DFT results

aqueous half-reaction [MoO(OH)3(H2O)] + H2O + H⁺ + e⁻ ⇌ [Mo(OH)4(H2O)2] by r2SCAN-D4/SMD//B3LYP-D4 with 12 explicit outer waters (remark: the method's mean absolute error on like measurements is 0.30 V) → standard reduction potential vs SHE -0.54 V
amorphous In-Ga-Zn oxide (In:Ga:Zn = 2:1:1), O atom (bonded to 2 In, 1 Ga and 1 Zn; 3.33 Å from the defect) at an O vacancy holding one H (charge -1; as H on metal; the missing O was bonded to 3 In and 1 Zn; nearest metals Ga at 1.6 Å, In at 1.7 Å, In at 2.4 Å, Zn at 3.0 Å and In at 3.6 Å) by HSE06 on r2SCAN geometries (remark: such values missed their lab check; a learned potential made the glass; metals trap two of the electrons, and in HSE06 such forms are almost never as stable as charge +1) → quadrupole coupling C_Q of ¹⁷O -1.29 MHz
bare TiN(100), reaction [C6H13S]* + MoO2Cl2 → Cl* + [C6H13S]MoO2Cl at a full inhibitor layer of hexanethiol (bound by HexSH → C6H13S* + ½ H2; 5.6 per nm²), 1.78 nm² cell, gas at 10 Pa by transition-state theory on optB88-vdW//r2SCAN+rVV10 (remark: not checked against measurements; from a constrained structure, not a true saddle; its electronic state is in doubt; the top may be a constrained point on the way into the layer; with estimated vibrations) → Arrhenius activation energy of the reaction from the adsorbed state (400 °C) 2.03 eV, log10 of the rate constant of the reaction from the adsorbed state in s⁻¹ (400 °C) -3.2
rutile TiO₂ with 4 Ti replaced by Al and 2 oxygen vacancies in a supercell of 12 formula units, lowest arrangement found, stress-free, space group Pmma by r2SCAN+rVV10 (remark: not checked against measurements) → effective coordination number of Al 5, largest displacement of Al from its ideal site 0.24 Å, largest displacement of O from its ideal site 0.19 Å
the gas-phase dissociative electron attachment e⁻ + CH2F2 → CH2F + F⁻ by B2GP-PLYP-D3(BJ)//ωB97X-D3(BJ) (remark: not checked against measurements) → thermochemical threshold energy at 0 K 1.64 eV
amorphous In-Ga-O with In:Ga = 1:1, O atom (bonded to 1 In and 2 Ga; 3.36 Å from the defect) at interstitial H (charge +1; as a hydroxyl; nearest metals In at 2.6 Å, In at 2.7 Å, Ga at 2.8 Å, In at 2.8 Å and Ga at 2.9 Å) by DFT (r2SCAN) (remark: not checked against measurements; a learned potential made the glass; without the cell's charged background, about 0.2 eV higher per unit of positive charge; with the core hole its sign may differ) → initial-state O 1s binding-energy shift (relative to its element's mean in the defect-free film) 0.69 eV, initial-state O 1s binding-energy shift (relative to the same atom without the defect) 0.09 eV
the reaction H2* → 2 H* on Ru(10-11) by rev-vdW-DF2 (remark: this method missed its lab check; it probably has a faster way to split) → activation barrier from the adsorbed reactant 0.03 eV, energy of the transition state relative to the gas-phase reactant -0.50 eV
gaseous acetylacetone (enol) (Hacac), C atom (bonded to O and 2 C; C-O 1.25 Å, C-C 1.43 to 1.50 Å), free molecule by PBEsol ΔSCF on r2SCAN+rVV10 geometries → core-level C 1s binding energy (from the vacuum level, calibrated to one measured line) 292.84 eV, core-level C 1s binding-energy shift (relative to C bonded to 4 H in gaseous CH4) 2.00 eV
bare Co(0001) surface, surface Co atom (bonded to 9 Co, and to C of the adsorbate; level with the adsorbate-free surface's top heavy atom; one of 6 alike) beside reacted GaMe3 (split into CH3Ga (on Co) and 2 × CH3 (on Co)), adsorption density 1.19 nm⁻² by RPBE ΔSCF on r2SCAN+rVV10 geometries (remark: its lab check passed, but had no case like this; other products may be lower; about the mean of a spin-split line) → core-level Co 2p3/2 binding-energy shift (relative to the substrate's own line) -0.14 eV
quartz (SiO₂) in #154, F_O–V_Si, charge +1, atom: O with 2 O at 1.42 to 1.49 Å, part of the defect by r2SCAN ΔSCF (remark: such values missed their lab check; an unsure alignment) → core-level O 1s binding-energy shift (relative to the perfect crystal) 3.23 eV, initial-state part of the O 1s shift (relative to the perfect crystal) 3.94 eV
gaseous HfCl, name: hafnium monochloride by ωB97X-D3(BJ) → Hf-Cl distance 2.310 Å
Sc/Sb co-substituted anatase TiO₂ with 2 Sc and 2 Sb on the Ti sublattice per 8 f.u., energetically preferred among sampled configurations, mechanically free by HSE06 on r2SCAN+rVV10 geometries (remark: the same calculation in r2SCAN+rVV10 missed its lab check; these methods wrongly put other TiO2 phases below rutile) → energy relative to the rutile phase -8.9 meV per formula unit
one HCl molecule on free-standing monolayer h-BN with a triangular nine-atom hole (six B and three N) whose 9 rim atoms each carry one H by HSE06-D3(BJ) on r2SCAN+rVV10 geometries (remark: r2SCAN+rVV10 missed its lab check on the few such cases measured; Cl comes free of the sheet; one such state, which may not be the lowest) → energy relative to the free gas (dissociated) -0.51 eV
amorphous In-Ga-Zn oxide (In:Ga:Zn = 3:1:1), H atom (neighbours In at 1.89 Å (which has 5 O), In at 1.99 Å (4 O); nearest O at 2.38 and 2.48 Å) at interstitial H (charge -1; as H on metal; nearest metals In at 1.9 Å, In at 2.0 Å, In at 2.7 Å, Zn at 2.9 Å and In at 3.2 Å) by LAK on r2SCAN geometries (remark: such values missed their lab check, which had only other elements; a learned potential made the glass; usually not the lowest form at this charge; includes a lasting rearrangement of the glass) → quadrupole coupling C_Q of ²H 0.036 MHz, field-gradient asymmetry η 0.74
*SiFI₃ → *SiFI₂ + *I on C54-TiSi₂(111) (Si-terminated) by r2SCAN+rVV10//rev-vdW-DF2 (remark: not checked against measurements) → reaction energy (each species adsorbed separately) -1.13 eV
gaseous In(OH2)⁺, singlet, cation of: aquaindium by ωB97X-D3(BJ) → In-O distance 2.467 Å
otherwise H-terminated Si(110), reaction SiH3* → SiH* + H2(g) (elimination from an adsorbed fragment; the group's H leaves with one of its own H atoms) at two bonded surface atoms (Ge-SiH3 and Ge-H), periodic surface cell, 1.25 nm² by rev-vdW-DF2//r2SCAN+rVV10 (remark: not checked against measurements) → activation barrier 2.02 eV, reverse barrier (from the adsorbed products) 0.27 eV
the reaction Ti(CH3CH(CH2)CH3)Br3* + H* → TiBr3* + CH3CH(CH3)CH3* on Al-terminated Al3Ti(110) by harmonic transition-state theory on optB88-vdW//rev-vdW-DF2 (remark: the same calculation in rev-vdW-DF2 missed its lab check on barriers) → log10 of the forward rate constant in s⁻¹ (200 °C, per site at unit coverages) 5.1, log10 of the forward rate constant in s⁻¹ (300 °C, per site at unit coverages) 6.6, log10 of the forward rate constant in s⁻¹ (400 °C, per site at unit coverages) 7.7
Si-I, Al_Si–C_Si, defect charge of -1 by DFT (r2SCAN) (remark: such values missed their lab check; one k-point can split like atoms by about 0.3 eV; the frozen core may make Si's shifts 10 to 20% too large) → initial-state Si 2p binding-energy shift from the perfect crystal (mean over 3 atoms 2.5 Å from the defect's centre) 0.30 eV, initial-state Si 2p binding-energy shift from the perfect crystal (mean over 3 atoms 3.1 Å from the defect's centre) -0.79 eV, initial-state Si 2p binding-energy shift from the perfect crystal (mean over 5 atoms 3.8 Å from the defect's centre) -0.20 eV, initial-state Si 2p binding-energy shift from the perfect crystal (mean over 5 atoms 4.1 Å from the defect's centre) -0.38 eV, initial-state Si 2p binding-energy shift from the perfect crystal (mean over 3 atoms 4.5 Å from the defect's centre) -0.23 eV
Mo in Im-3m, interstitial Br, most stable site, Br taken from Br2 gas by RPBE on rescaled r2SCAN geometries (remark: not checked against measurements; the small cell strains the interstitial, raising its energy) → solution energy (without zero-point energy) 8.50 eV, solution energy (with zero-point energy from r2SCAN) 8.54 eV
gaseous Mg(OEt)⁻, singlet, anion of: ethoxomagnesium by ωB97X-D3(BJ) → Mg-O distance 1.866 Å
aqueous [Bi(NH₃)₂(H₂O)₆]³⁺ ion, CN 8 dodecahedron, mult. = 1 by B3LYP-D4/C-PCM with no outer waters → bond length from Bi to ammonia 2.440 Å, shortest bond length from Bi to water 2.525 Å, longest bond length from Bi to water 2.659 Å
bilayer of WSSe (S-W-Se from the bottom) on MoSe2 in AbA AcA stacking, stacking listed bottom to top, anions in uppercase, layers strained to a common in-plane lattice constant by DFT (LDA) (remark: not checked against measurements) → energy relative to AbA BaB stacking 70.96 meV per unit cell, interlayer spacing between the facing atomic planes 3.677 Å, electrostatic potential step (vacuum above minus below) 648.9 mV
amorphous La2Si2O7, reaction La-O + HF → La-F + H-O of one molecule with one La-O bond, at one 2.36 Å bond picked for a low transition state and for a low product, with the attacked La bonded to 7 O, and the leaving O to 3 La at angles of 109° and 110° to the bond by rev-vdW-DF2 on r2SCAN+rVV10 geometries (remark: the same calculation in r2SCAN+rVV10 missed its lab check on reaction energies; a learned potential made the glass; other bonds change too; the search is unsure in glasses with a metal; the molecule falls apart with no barrier; the attacked bond doesn't fully break) → reaction energy (from the free gas and the empty glass, negative if favourable) -2.45 eV